formula	space group	theory	remark	result
Sr2TiO4(001) (I4/mmm)/TiO2(112) (I41/amd)	-	r2SCAN+rVV10	-	work per unit area to separate the interface into two free surfaces 0.804 J/m²; minimum distance across the interface d_min 2.47 Å; interface dipole (ID) -1.34 eV
Cu2SnTe3(101) (Imm2)/CaMg2Bi2(0001) (P-3m1)	-	r2SCAN+rVV10	this method failed a lab check: work of separation	work per unit area to separate the interface into two free surfaces 0.686 J/m²
Mo(100) (Im-3m)/MnF2(100) (P42/mnm) contact	-	r2SCAN+rVV10 with HSE06 band edges	this method failed a lab check: a barrier's change between two metals on one substrate	Schottky barrier height for electrons 2.70 eV; Schottky barrier height for holes 2.11 eV
AuY–a-HfO2 interface	-	r²SCAN	a learned potential made the glass	vacuum WF of the gate electrode with the dielectric removed 2.99 eV; work of separation W_sep without relaxation 2.82 J/m²
Pd(111) (Fm-3m)/Bi2O3(010) (P21/c), lattice match 3	-	r2SCAN+rVV10	-	minimum distance across the interface d_min 2.09 Å; interface dipole (ID) 1.48 eV
NbO(100) (Pm-3m)/WC(10-10) (P-6m2)	-	r2SCAN+rVV10	-	work per unit area to separate the interface into two free surfaces 6.65 J/m²; minimum distance across the interface d_min 2.23 Å; contact potential difference -2.44 eV
PbSe(100) (Fm-3m) with a CaO2H2(0001) (P-3m1) overlayer	-	r2SCAN+rVV10 with HSE06 band edges	-	valence band offset ΔE_v (positive if lower in PbSe) -2.38 eV; conduction band offset ΔE_c (positive if lower in PbSe) 3.45 eV
Fm-3m PrH2(111) on R-3m KNdTe2(0001), fit 2	-	r2SCAN+rVV10	this method failed a lab check: work of separation	work per unit area to separate the interface into two free surfaces 0.201 J/m²
Ti2AlC(0001) (P63/mmc)/Ca2Sn(100) (Pnma)	-	r2SCAN+rVV10	this method failed a lab check: work of separation	work per unit area to separate the interface into two free surfaces 1.69 J/m²
Fm-3m Pt(100) on P213 ZrOS(100), fit 3	-	r2SCAN+rVV10 with HSE06 band edges	this method failed a lab check: a barrier's change between two metals on one substrate	Schottky barrier height for electrons 1.77 eV; Schottky barrier height for holes 1.71 eV
Mo5As4	I4/m	r²SCAN	-	heat of formation -0.32 eV/atom
P42/mnm MnO2(110) on F-43m GaSb(110)	-	r2SCAN+rVV10	-	work per unit area to separate the interface into two free surfaces 1.63 J/m²; minimum distance across the interface d_min 1.87 Å; interface dipole (ID) 2.46 eV
HfO2(210) (Pca21) with a MgBe2N2(0001) (P-3m1) overlayer	-	r2SCAN+rVV10 with HSE06 band edges	-	valence band offset ΔE_v (positive if lower in HfO2) 1.87 eV; conduction band offset ΔE_c (positive if lower in HfO2) 1.26 eV
Si(110) (Fd-3m)/KLaO2(0001) (R-3m), lattice match 4	-	r2SCAN+rVV10	-	work per unit area to separate the interface into two free surfaces 0.315 J/m²; minimum distance across the interface d_min 3.27 Å; interface dipole (ID) 3.28 eV
single-layer PtS2/Mo(111) interface	-	r2SCAN+rVV10	the sheet didn't stay whole	ideal work of separation (unrelaxed) 3.63 J/m²; monolayer–substrate separation 1.63 Å; WF of the contact 4.03 eV; change in vacuum level upon adsorption of the 2D material 1.52 eV
Co3Mn2Si	Cmmm	r²SCAN	-	net magnetization 1.52 μ_B/atom